| formula | symmetry | case | theory | remark | γ_surf [J m⁻²] |
|---|---|---|---|---|---|
| Sr2CaWO6 (001) surface | P21/c | - | r²SCAN+rVV10 | - | 1.29 |
| Sr4Zn2Ta2O11 (010) surface | Cm | - | DFT-r2SCAN | perhaps lowered by a distortion | 0.97 |
| Mo2Tc2C3 (0001) surface | P63/mmc | - | DFT-r2SCAN | - | 3.23 |
| Ta3WNi2 (101) surface | Fmm2 | ISPIN = 1 | DFT-r2SCAN | - | 3.03 |
| Rh4GaGeAs2 (101) surface | Pm | - | r²SCAN+rVV10 | - | 1.78 |
| Pt2Ga3 (10-10) surface | P-3m1 | - | DFT-r2SCAN | - | 1.09 |
| L12 Ni3Pd (111) surface | - | - | DFT-r2SCAN | - | 1.76 |
| Gd3ZnO (111) surface | Pm-3m | - | r²SCAN+rVV10 | - | 1.17 |
| MgInGaTe4 (100) surface | I-4 | - | r²SCAN+rVV10 | - | 0.53 |
| Ni6In2O9 (2-1-13) surface | R-3 | - | r²SCAN+U | - | 1.26 |
| ZrNi4In (211) surface | F-43m | - | DFT-r2SCAN | - | 1.99 |
| hafnium diantimonide (HfSb2) | I4/mcm | (211) face | r²SCAN+rVV10 | - | 1.22 |